With a collision-limit estimate on r2SCAN-D4//PBE0-D3(BJ) with Lindemann falloff, we obtain for the gas-phase reaction SiBrCl3 → SiCl3 + Br (remark: not checked against measurements) a log10 of the upper limit to the rate constant in s⁻¹ at 300 °C in 100 Pa of N2 of -17.4.